Simulation summary

optB86b-vdW run on a 3-layer stack of α-In2Se3-type In2S3 (fourfold side down) in AbBcA BaAcB AbBcA stacking, sites lettered from the bottom, anions in capitals (remark: not checked against measurements; rough, as the gap is nearly or fully closed) finished: valence band maximum relative to the vacuum above = -7.162 eV, conduction band minimum relative to the vacuum above = -7.205 eV
r2SCAN meta-GGA run on α-In2Se3-type GaInSeTe2 monolayer, atomic planes Te/Ga/Se/In/Te from bottom to top, the polar form is the one with its fourfold metal below, in the reversed form with its fourfold metal above, on the polar form's lattice (remark: not checked against measurements; the reversed form is unstable) finished: valence band maximum relative to the vacuum above = -5.138 eV, conduction band minimum relative to the vacuum above = -4.081 eV
rev-vdW-DF2 run on a 4-layer stack of GaS in AbbA BccB CbbC AccA stacking, sites lettered from the bottom, anions in capitals (remark: not checked against measurements) finished: valence band maximum relative to the vacuum above = -5.905 eV, conduction band minimum relative to the vacuum above = -4.164 eV
r²SCAN+rVV10 run on parallel bilayer GaSe with AbbA BccB stacking, under a vertical pressure of 8 GPa, sites lettered from the bottom, anions in capitals (remark: not checked against measurements) finished: valence band maximum relative to the vacuum above (at 0.14 of the way from Γ to K) = -5.319 eV, share of the valence band maximum on layer 1 from the bottom = 49 %, share of the valence band maximum on layer 2 from the bottom = 51 %, conduction band minimum relative to the vacuum above (at M) = -3.728 eV, share of the conduction band minimum on layer 1 from the bottom = 54 %, share of the conduction band minimum on layer 2 from the bottom = 46 %
DFT-LDA run on parallel bilayer of Bi2SeTe2 in AbCaB CaBcA stacking, sites lettered from the bottom, anions in capitals (remark: not checked against measurements) finished: valence band maximum relative to the vacuum above = -5.227 eV, conduction band minimum relative to the vacuum above = -4.799 eV
rev-vdW-DF2 run on bilayer of H-MoSeTe (Se-Mo-Te from the bottom) in AbA BcB stacking, sites lettered from the bottom, anions in capitals (remark: not checked against measurements) finished: valence band maximum relative to the vacuum above = -4.489 eV, conduction band minimum relative to the vacuum above = -3.656 eV
HSE06 on r²SCAN+rVV10 geometries run on bilayer of H-MoSTe (S-Mo-Te from the bottom) on H-MoSTe (Te-Mo-S from the bottom) in AbA BcB stacking, sites lettered from the bottom, anions in capitals (remark: not checked against measurements) finished: valence band maximum relative to the vacuum above (at Γ) = -4.011 eV, share of the valence band maximum on layer 1 from the bottom = 47 %, share of the valence band maximum on layer 2 from the bottom = 53 %, conduction band minimum relative to the vacuum above (at K) = -3.303 eV, share of the conduction band minimum on layer 1 from the bottom = 100 %, share of the conduction band minimum on layer 2 from the bottom = 0.00 %
rev-vdW-DF2 with spin-orbit coupling run on 6-layer MoS2 stack with AbA CaC AbA BcB AbA BcB stacking, sites lettered from the bottom, anions in capitals (remark: not checked against measurements) finished: valence band maximum relative to the vacuum above (at Γ) = -5.551 eV, share of the valence band maximum on layer 1 from the bottom = 1 %, share of the valence band maximum on layer 2 from the bottom = 6 %, share of the valence band maximum on layer 3 from the bottom = 23 %, share of the valence band maximum on layer 4 from the bottom = 40 %, share of the valence band maximum on layer 5 from the bottom = 24 %
rev-vdW-DF2 run on bilayer heterojunction with a HfS2 top layer and a polar CuGaP2Se6 bottom layer, √3×√3 on 1×1 cells, rotated by 30°, the polar layer strained to fit, the polar layer's dipole away from HfS2, which lies on its side without the Cu (remark: not checked against measurements) finished: valence band maximum relative to the vacuum above = -5.838 eV, conduction band minimum relative to the vacuum above = -5.356 eV
DFT-LDA run on single-layer AgScP2S6 with the CuInP2S6 structure, relaxed from a polar start, dipole pointing up (remark: not checked against measurements; it has no polar well) finished: valence band maximum relative to the vacuum above = -6.174 eV, conduction band minimum relative to the vacuum above = -4.391 eV
rev-vdW-DF2 run on an antiparallel bilayer of GaSe-type AlSe on ZrS2 in AbC AccA stacking, sites lettered from the bottom, anions in capitals, strained to a common lattice (remark: not checked against measurements) finished: valence band maximum relative to the vacuum above = -6.037 eV, conduction band minimum relative to the vacuum above = -5.349 eV
optB86b-vdW run on bilayer of BiTeBr (Br-Bi-Te from the bottom) on BiTeBr (Te-Bi-Br from the bottom) in AbC AcB stacking, sites lettered from the bottom, anions in capitals (remark: not checked against measurements) finished: valence band maximum relative to the vacuum above = -5.795 eV, conduction band minimum relative to the vacuum above = -4.236 eV
r²SCAN+rVV10 run on 5L-MoSe2 in the AbA/BcB/AbA/CaC/AbA stacking configuration, sites lettered from the bottom, anions in capitals (remark: not checked against measurements) finished: valence band maximum relative to the vacuum above (at Γ) = -5.216 eV, share of the valence band maximum on layer 1 from the bottom = 10 %, share of the valence band maximum on layer 2 from the bottom = 42 %, share of the valence band maximum on layer 3 from the bottom = 35 %, share of the valence band maximum on layer 4 from the bottom = 12 %, share of the valence band maximum on layer 5 from the bottom = 2 %
HSE06 on r²SCAN+rVV10 geometries run on an NbOI2-type monolayer of TaOClI (Cl and I on alternate bridges, with the metals paired across Cl), relaxed from a polar start (remark: not checked against measurements; it has no polar well) finished: valence band maximum relative to the vacuum above (at X) = -6.171 eV, conduction band minimum relative to the vacuum above (at Y) = -4.400 eV
r2SCAN meta-GGA run on single-layer CuSbP2Se6 with the CuInP2S6 structure, relaxed from a polar start, dipole pointing up (remark: not checked against measurements) finished: valence band maximum relative to the vacuum above = -5.479 eV, conduction band minimum relative to the vacuum above = -3.969 eV
HSE06 on r²SCAN+rVV10 geometries run on a bilayer of SnSSe (S-Sn-Se from the bottom) in AbC BaC stacking, sites lettered from the bottom, anions in capitals (remark: not checked against measurements) finished: valence band maximum relative to the vacuum above (at Γ) = -6.339 eV, share of the valence band maximum on layer 1 from the bottom = 99 %, share of the valence band maximum on layer 2 from the bottom = 1 %, conduction band minimum relative to the vacuum above (at M) = -4.878 eV, share of the conduction band minimum on layer 1 from the bottom = 14 %, share of the conduction band minimum on layer 2 from the bottom = 86 %
DFT (PBEsol) run on a CuInP2S6-type monolayer of AgAlP2S6, relaxed from a polar start, dipole pointing up (remark: not checked against measurements; it has no polar well) finished: valence band maximum relative to the vacuum above = -5.773 eV, conduction band minimum relative to the vacuum above = -3.738 eV
rev-vdW-DF2 run on antiparallel bilayer of H-WTe2 on HfS2 in AbC BaB stacking, sites lettered from the bottom, anions in capitals, strained to a common lattice (remark: not checked against measurements; rough, as the gap is nearly or fully closed) finished: valence band maximum relative to the vacuum above = -4.952 eV, conduction band minimum relative to the vacuum above = -4.997 eV
DFT-LDA run on bilayer of HfSSe (S-Hf-Se from the bottom) in AbC AcB stacking, sites lettered from the bottom, anions in capitals (remark: not checked against measurements) finished: valence band maximum relative to the vacuum above = -5.772 eV, conduction band minimum relative to the vacuum above = -5.359 eV
rev-vdW-DF2 with spin-orbit coupling run on an antiparallel bilayer of CdI2-type ZnCl2 on GaS in AbbA BaC stacking, sites lettered from the bottom, anions in capitals, strained to a common lattice (remark: not checked against measurements) finished: valence band maximum relative to the vacuum above (at 0.27 of the way from Γ to K) = -6.367 eV, share of the valence band maximum on layer 1 from the bottom = 96 %, share of the valence band maximum on layer 2 from the bottom = 4 %, conduction band minimum relative to the vacuum above (at Γ) = -3.885 eV, share of the conduction band minimum on layer 1 from the bottom = 76 %, share of the conduction band minimum on layer 2 from the bottom = 24 %
r²SCAN+rVV10 run on bilayer of MoSiGeN4 (N-Ge-N-Mo-N-Si-N from the bottom) on WSi2N4 in AbBcBbA BaAcAaB stacking, sites lettered from the bottom, anions in capitals, strained to a common lattice (remark: not checked against measurements) finished: valence band maximum relative to the vacuum above (at Γ) = -4.493 eV, share of the valence band maximum on layer 1 from the bottom = 99 %, share of the valence band maximum on layer 2 from the bottom = 1 %, conduction band minimum relative to the vacuum above (at K) = -3.688 eV, share of the conduction band minimum on layer 1 from the bottom = 0.00 %, share of the conduction band minimum on layer 2 from the bottom = 100 %
DFT-LDA run on bilayer of GaSe-type GaInS2 (S-In-Ga-S from the bottom) on ZrS2 in AbC BaaB stacking, sites lettered from the bottom, anions in capitals, strained to a common lattice (remark: not checked against measurements) finished: valence band maximum relative to the vacuum above = -6.138 eV, conduction band minimum relative to the vacuum above = -5.181 eV
HSE06 on r²SCAN+rVV10 geometries run on bilayer MoSSe with the Se–Se interface (S–Mo–Se/Se–Mo–S) and AbA BcB stacking, under a vertical pressure of 2 GPa, sites lettered from the bottom, anions in capitals (remark: not checked against measurements) finished: valence band maximum relative to the vacuum above (at Γ) = -6.210 eV, share of the valence band maximum on layer 1 from the bottom = 45 %, share of the valence band maximum on layer 2 from the bottom = 55 %, conduction band minimum relative to the vacuum above (at K) = -4.489 eV, share of the conduction band minimum on layer 1 from the bottom = 100 %, share of the conduction band minimum on layer 2 from the bottom = 0.00 %
rev-vdW-DF2 run on Al2Se3/Al2Se3 bilayer with α-In2Se3-type layers, sixfold sides facing each other and stacking sequence AbBcA BaCcB, sites lettered from the bottom, anions in capitals (remark: not checked against measurements) finished: valence band maximum relative to the vacuum above = -4.844 eV, conduction band minimum relative to the vacuum above = -3.263 eV
rev-vdW-DF2 run on SnSSe/GaSe (top/bottom) heterobilayer, AbbA BcA, SnSSe layer sequence S-Sn-Se from below, sites lettered from the bottom, anions in capitals, strained to a common lattice (remark: not checked against measurements) finished: valence band maximum relative to the vacuum above = -5.759 eV, conduction band minimum relative to the vacuum above = -5.331 eV
HSE06 on r²SCAN+rVV10 geometries run on a CuInP2S6-type monolayer of CuLaP2S6, relaxed from a polar start, dipole pointing down (remark: not checked against measurements; another form is lower than the polar one) finished: valence band maximum relative to the vacuum above (at Γ) = -6.899 eV, conduction band minimum relative to the vacuum above (at K) = -3.816 eV
HSE06 on r²SCAN+rVV10 geometries run on a bilayer of boron phosphide on WSSe (S-W-Se from the bottom) in AbA Bc stacking, sites lettered from the bottom, anions in capitals, strained to a common lattice (remark: not checked against measurements) finished: valence band maximum relative to the vacuum above (at K) = -5.377 eV, share of the valence band maximum on layer 1 from the bottom = 99 %, share of the valence band maximum on layer 2 from the bottom = 1 %, conduction band minimum relative to the vacuum above (at K) = -4.162 eV, share of the conduction band minimum on layer 1 from the bottom = 9 %, share of the conduction band minimum on layer 2 from the bottom = 91 %
HSE06 on r²SCAN+rVV10 geometries run on a bilayer of HfSSe (Se-Hf-S from the bottom) on HfSe2 in AbC AcB stacking, sites lettered from the bottom, anions in capitals, strained to a common lattice (remark: not checked against measurements) finished: valence band maximum relative to the vacuum above (at Γ) = -5.893 eV, share of the valence band maximum on layer 1 from the bottom = 99 %, share of the valence band maximum on layer 2 from the bottom = 1 %, conduction band minimum relative to the vacuum above (at M) = -4.758 eV, share of the conduction band minimum on layer 1 from the bottom = 6 %, share of the conduction band minimum on layer 2 from the bottom = 94 %
HSE06 on r²SCAN+rVV10 geometries run on a bilayer of GaSe-type GaInSe2 (Se-Ga-In-Se from the bottom) on ZrSe2 in AbC AccA stacking, sites lettered from the bottom, anions in capitals, strained to a common lattice (remark: not checked against measurements) finished: valence band maximum relative to the vacuum above (at 0.14 of the way from Γ to K) = -6.472 eV, share of the valence band maximum on layer 1 from the bottom = 20 %, share of the valence band maximum on layer 2 from the bottom = 80 %, conduction band minimum relative to the vacuum above (at M) = -5.244 eV, share of the conduction band minimum on layer 1 from the bottom = 99 %, share of the conduction band minimum on layer 2 from the bottom = 1 %
r²SCAN+rVV10 run on 6-layer stack of BN in Ab Ca Ab Bc Ab Bc stacking, sites lettered from the bottom, anions in capitals (remark: not checked against measurements) finished: valence band maximum relative to the vacuum above (at 0.95 of the way from Γ to K) = -5.894 eV, share of the valence band maximum on layer 1 from the bottom = 14 %, share of the valence band maximum on layer 2 from the bottom = 79 %, share of the valence band maximum on layer 3 from the bottom = 7 %, share of the valence band maximum on layer 4 from the bottom = 0.00 %, share of the valence band maximum on layer 5 from the bottom = 0.00 %
r²SCAN+rVV10 run on 2D SnGeSeTe sheet with the SnS prototype structure, Ge and Se on the upper face and Sn and Te on the lower face, relaxed from a polar start (remark: not checked against measurements; another form is lower than the polar one) finished: valence band maximum relative to the vacuum above (at 0.80 of the way from Γ to X) = -4.756 eV, conduction band minimum relative to the vacuum above (at Y) = -3.766 eV
r²SCAN+rVV10 run on parallel bilayer of GaSe-type AlS on GaS in AbbA CaaC stacking, sites lettered from the bottom, anions in capitals, strained to a common lattice (remark: not checked against measurements) finished: valence band maximum relative to the vacuum above (at 0.20 of the way from Γ to K) = -6.198 eV, share of the valence band maximum on layer 1 from the bottom = 54 %, share of the valence band maximum on layer 2 from the bottom = 46 %, conduction band minimum relative to the vacuum above (at M) = -4.055 eV, share of the conduction band minimum on layer 1 from the bottom = 10 %, share of the conduction band minimum on layer 2 from the bottom = 90 %